Calculated properties

Ag1 Cl5 Cs1 Zn1 (space group #15) by HSE06 -> maximum absolute site-projected moment within Ag spheres 0.36 μB
B7 Cr3 F1 O13 (space group #219) by HSE06 -> maximum absolute site-projected moment within Cr spheres 3.17 μB